Simulation summary

We ran ωB97M-V/C-PCM//B3LYP-D4 on the aqueous cleavage of the Si-N bond of Si(OPO(OH)2)(OH)2-NHSiH3 (a cluster model of nitride in phosphoric acid) by OH⁻ (3 further explicit waters, etchant at 1 mol/L, associative path) (remark: this method missed its lab check) and found that its ΔG(separated reactants → reactant complex) at 25 °C is -97.0 kJ/mol, its first transition-state free energy with respect to infinitely separated reactants (silicon–oxygen bond formation and hydrogen transfer, 25 °C) is -24.0 kJ/mol, its Gibbs free energy of the intermediate (adduct) relative to the separated reactants at 25 °C is -89.2 kJ/mol, its G(TS2) − G(separated reactants) for the Si–N bond-breaking step at 25 °C is -79.8 kJ/mol and its ΔG of the product complex vs. separated reactants (25 °C) is -117.0 kJ/mol.
We ran LC-ωPBE-D3(BJ)/SMD//B3LYP-D4 on aqueous Si-O scission with HF2⁻ as the etching species (Si(OH)2F-OSiH3 cluster for SiO2) (3 further explicit waters, etchant at 1 mol/L, associative path) (remark: this method missed its lab check) and found that its ΔG(separated reactants → reactant complex) at 25 °C is 10.2 kJ/mol, its ΔG of TS1 for Si-F bond formation at 25 °C with respect to the separate reactants is 34.8 kJ/mol, its Gibbs free energy of the intermediate (adduct) relative to the separated reactants at 25 °C is 10.2 kJ/mol, its free-energy change from the separated reactants to the second transition state (Si–O bond scission accompanied by hydrogen transfer) at 25 °C is 46.3 kJ/mol and its ΔG of the product complex vs. separated reactants (25 °C) is 15.6 kJ/mol.
When HF attack on the germanium model cluster Ge(GeH3)2F-GeH3 with Ge–Ge bond rupture in aqueous solution (3 further explicit waters, etchant at 1 mol/L, direct path with no adduct) is calculated with r2SCAN-D4/SMD//B3LYP-D4 (remark: this method missed its lab check), the ΔG(separated reactants → reactant complex) at 25 °C is 20.9 kJ/mol, the free-energy barrier from the separated reactants for Ge–F bond formation and Ge–Ge bond cleavage with 4 hydrogen transfers at 25 °C is 140.1 kJ/mol and the ΔG of the product complex vs. separated reactants (25 °C) is 20.2 kJ/mol.
We ran ωB97M-V/SMD//B3LYP-D4 on the aqueous cleavage of the Si-N bond of SiH3-NHSiH3 (a cluster model of hydrogen-rich nitride or polysilazane) by F⁻ (3 further explicit waters, etchant at 1 mol/L, associative path) (remark: this method missed its lab check) and found that its ΔG(separated reactants → reactant complex) at 25 °C is 22.8 kJ/mol, its ΔG of TS1 for Si-F bond formation at 25 °C with respect to the separate reactants is 40.2 kJ/mol, its Gibbs free energy of the first intermediate (adduct) relative to the separated reactants at 25 °C is 37.4 kJ/mol, its Gibbs free energy change from the isolated reactants to the second transition state (hydrogen transfer) at 25 °C is 64.9 kJ/mol, its Gibbs free energy of the second intermediate (adduct) relative to the separated reactants at 25 °C is 53.2 kJ/mol and its ΔG of the product complex vs. separated reactants (25 °C) is 11.9 kJ/mol.
We ran LC-ωPBE-D3(BJ)/SMD//B3LYP-D4 on Si–Ge bond oxidation in Si(GeH3)(OH)2-GeH3 (SiGe cluster model) by aqueous HOCl (3 further explicit waters, etchant at 1 mol/L, multistep oxidation) (remark: this method missed its lab check) and found that its ΔG(separated reactants → reactant complex) at 25 °C is 19.5 kJ/mol, its Gibbs free energy of the intermediate (adduct) relative to the separated reactants at 25 °C is 78.7 kJ/mol, its Gibbs energy of the second transition state relative to the separated reactants (Ge-O forms, Si-Ge breaks and O-Cl breaks, 25 °C) is 101.4 kJ/mol and its ΔG of the product complex vs. separated reactants (25 °C) is -388.1 kJ/mol.
When the aqueous oxidation of the Si-Si bond of Si(OH)-Si under the dimer of a nine-atom cage cut from Si(100) and capped with H (a cluster model of silicon) by H2O2 (3 further explicit waters, etchant at 1 mol/L, multistep oxidation) is calculated with LC-ωPBE-D3(BJ)/SMD//B3LYP-D4 (remark: this method missed its lab check), the ΔG(separated reactants → reactant complex) at 25 °C is 19.7 kJ/mol, the first transition-state free energy with respect to infinitely separated reactants (silicon–oxygen bond formation and hydrogen transfer, 25 °C) is 81.1 kJ/mol, the Gibbs free energy of the intermediate (adduct) relative to the separated reactants at 25 °C is 80.8 kJ/mol, the G_rel of TS2 (Si–O formation, Si–Si and O–O scission, 3 × H transfer, 25 °C, zero at isolated reactants) is 104.6 kJ/mol and the ΔG of the product complex vs. separated reactants (25 °C) is -480.8 kJ/mol.
When the wet-etch step in which HF and H3O⁺ in water jointly break the Si-O bond of the SiO2 cluster model SiF3-OSiF3 (3 further explicit waters, etchant at 1 mol/L, its parts already together, associative path) is calculated with LC-ωPBE-D3(BJ)/SMD//B3LYP-D4 (remark: this method missed its lab check), the ΔG(separated reactants → reactant complex) at 25 °C is 38.6 kJ/mol, the Gibbs free energy of the first intermediate (adduct) relative to the separated reactants at 25 °C is 20.1 kJ/mol, the ΔG‡(TS2) with respect to the separated reactants for Si–O bond formation at 25 °C is 31.6 kJ/mol, the Gibbs free energy of the second intermediate (adduct) relative to the separated reactants at 25 °C is 20.5 kJ/mol, the free energy of the H-transfer transition state TS3 relative to the isolated reactants at 25 °C is 36.9 kJ/mol and the G(INT3, adduct) − G(separated reactants) at 25 °C is 29.6 kJ/mol.
When the aqueous cleavage of the Si-O bond of Si(OH)2-O in the ring Si(OH)2O(Si(OH)2O)3 (a cluster model of SiO2) by OH⁻ (3 further explicit waters, etchant at 1 mol/L, associative path) is calculated with ωB97M-V/C-PCM//B3LYP-D4 (remark: this method missed its lab check), the ΔG(separated reactants → reactant complex) at 25 °C is -57.7 kJ/mol, the first transition-state free energy with respect to infinitely separated reactants (silicon–oxygen bond formation and hydrogen transfer, 25 °C) is -12.1 kJ/mol, the Gibbs free energy of the intermediate (adduct) relative to the separated reactants at 25 °C is -20.9 kJ/mol, the G(TS2) − G(separated reactants) for the Si–O bond-breaking step at 25 °C is -9.0 kJ/mol and the ΔG of the product complex vs. separated reactants (25 °C) is -42.1 kJ/mol.
When the hydrolysis of the Si–C bond of SiF3-CH3 (a low-k organosilicate cluster model) in aqueous solution (4 further explicit waters, in pure water, associative path) is calculated with r2SCAN-D4/SMD//B3LYP-D4 (remark: this method missed its lab check), the ΔG(separated reactants → reactant complex) at 25 °C is 25.4 kJ/mol, the ΔG of TS1 for Si-O bond formation at 25 °C with respect to the separate reactants is 38.9 kJ/mol, the Gibbs free energy of the first intermediate (adduct) relative to the separated reactants at 25 °C is 29.1 kJ/mol, the Gibbs free energy change from the isolated reactants to the second transition state (hydrogen transfer) at 25 °C is 28.0 kJ/mol, the Gibbs free energy of the second intermediate (adduct) relative to the separated reactants at 25 °C is 26.2 kJ/mol and the Gibbs energy of the third transition state relative to the separated reactants (Si-C breaks and H transfer, 25 °C) is 131.9 kJ/mol.
We ran PBE0-D3(BJ)/SMD//B3LYP-D4 on the aqueous oxidation of the Si-Si bond of Si(SiH3)(NH2)(OH)-SiH3 (a cluster model of silicon with nitrogen) by H2O2 (3 further explicit waters, etchant at 1 mol/L, multistep oxidation) (remark: this method missed its lab check) and found that its ΔG(separated reactants → reactant complex) at 25 °C is 23.3 kJ/mol, its G(TS1) − ΣG(isolated reactants) at 25 °C (Si–O bond formation and 4 H transfers) is 55.6 kJ/mol, its Gibbs free energy of the intermediate (adduct) relative to the separated reactants at 25 °C is -7.1 kJ/mol, its TS2 free energy relative to the sum of the isolated reactants (Si-O forms as Si-Si and O-O break with H transfer, T = 25 °C) is 36.3 kJ/mol and its ΔG of the product complex vs. separated reactants (25 °C) is -511.9 kJ/mol.
When the wet-etch step in which HF and H3O⁺ in water jointly break the Zr-O bond of the ZrO2 cluster model ZrF3-OZr(OH)3 (3 further explicit waters, etchant at 1 mol/L, its parts already together, a path on which the metal first binds the new group) is calculated with PBE0-D3(BJ)/SMD//B3LYP-D4 (remark: this method missed its lab check; includes the metal's uptake of water; the metal may hold too few waters; forms with a further bridge, which can be much lower, were left out), the ΔG(separated reactants → reactant complex) at 25 °C is -108.3 kJ/mol, the ΔG of TS1 for Zr-F bond formation at 25 °C with respect to the separate reactants is -62.8 kJ/mol, the free-energy difference at 25 °C (first intermediate, with the bond intact and a non-water entering group attached to the metal, minus separated reactants) is -140.4 kJ/mol, the Gibbs free energy change from the isolated reactants to the second transition state (involving 2 H transfers) at 25 °C is -98.2 kJ/mol, the free energy of intermediate 2, with the bond unbroken and a new non-aqua ligand on the metal centre, relative to the isolated reactants at 25 °C is -107.1 kJ/mol and the relative Gibbs energy of TS3 (Zr-O scission, 25 °C, separated reactants = 0) is -88.6 kJ/mol.
We ran r2SCAN-D4/SMD//B3LYP-D4 on the aqueous cleavage of the Si-N bond of Si(NHSiH3)3-NH2 (a cluster model of silicon nitride) by water (helped by NH4⁺) (3 further explicit waters, etchant at 1 mol/L, associative path) (remark: this method missed its lab check) and found that its ΔG(separated reactants → reactant complex) at 25 °C is 15.1 kJ/mol, its Gibbs free energy of the intermediate (adduct) relative to the separated reactants at 25 °C is 0.4 kJ/mol, its G(TS2) − G(separated reactants) for the Si–N bond-breaking step at 25 °C is 3.0 kJ/mol and its ΔG of the product complex vs. separated reactants (25 °C) is -43.9 kJ/mol.
We ran ωB97M-V/SMD//B3LYP-D4 on the cleavage of the Ge–O bond by aqueous F⁻ in the GeCl3-OGeH3 cluster model of GeO2 (3 further explicit waters, etchant at 1 mol/L, associative path) (remark: this method missed its lab check) and found that its ΔG(separated reactants → reactant complex) at 25 °C is 41.5 kJ/mol, its Gibbs free energy of the first intermediate (adduct) relative to the separated reactants at 25 °C is -7.8 kJ/mol, its ΔG‡(TS2) with respect to the separated reactants for Ge–O bond formation at 25 °C is 7.3 kJ/mol, its Gibbs free energy of the second intermediate (adduct) relative to the separated reactants at 25 °C is -5.6 kJ/mol, its Gibbs free energy change at 25 °C from the separated reactants to the third transition state (3 H transfers) is 16.8 kJ/mol and its G(INT3, adduct) − G(separated reactants) at 25 °C is -10.8 kJ/mol.
We ran PBE0-D3(BJ)/SMD//B3LYP-D4 on Ga(OH)2(H2O)-OGa(OH)2(H2O) + NH2OH(aq) (Ga–O cleavage, attack via the etchant's O, Ga2O3 cluster model) (3 further explicit waters, etchant at 1 mol/L, a path on which the metal first binds the new group) (remark: this method missed its lab check; includes the metal's uptake of water; the metal may hold too few waters; forms with a further bridge, which can be much lower, were left out) and found that its ΔG(separated reactants → reactant complex) at 25 °C is -20.6 kJ/mol, its first transition-state free energy with respect to infinitely separated reactants (gallium–oxygen bond formation and hydrogen transfer, 25 °C) is 20.4 kJ/mol, its free-energy difference at 25 °C (first intermediate, with the bond intact and a non-water entering group attached to the metal, minus separated reactants) is 0.4 kJ/mol, its Gibbs free energy change from the isolated reactants to the second transition state (involving 2 H transfers) at 25 °C is 8.1 kJ/mol, its free energy of intermediate 2, with the bond unbroken and a new non-aqua ligand on the metal centre, relative to the isolated reactants at 25 °C is -19.1 kJ/mol and its relative Gibbs energy of TS3 (Ga-O scission, 25 °C, separated reactants = 0) is 9.1 kJ/mol.
When HF-induced Si–H bond breaking in the silicon model cluster Si(SiH3)2(OH)–H in water (3 further explicit waters, etchant at 1 mol/L, associative path) is calculated with ωB97M-V/SMD//B3LYP-D4 (remark: this method missed its lab check), the ΔG(separated reactants → reactant complex) at 25 °C is 20.3 kJ/mol, the Gibbs free energy of the intermediate (adduct) relative to the separated reactants at 25 °C is 59.3 kJ/mol, the Gibbs free energy of TS2 (Si–H bond cleavage with H transfer) relative to the separated reactants at 25 °C is 65.5 kJ/mol and the ΔG of the product complex vs. separated reactants (25 °C) is -68.9 kJ/mol.
We ran ωB97M-V/C-PCM//B3LYP-D4 on the oxidation of the Ge–H bond in the Ge cluster model Ge(GeH3)3-H by H2O2 in aqueous solution (3 further explicit waters, etchant at 1 mol/L, one-step oxidation) (remark: this method missed its lab check) and found that its ΔG(separated reactants → reactant complex) at 25 °C is 46.3 kJ/mol and its ΔG of the product complex vs. separated reactants (25 °C) is -324.0 kJ/mol.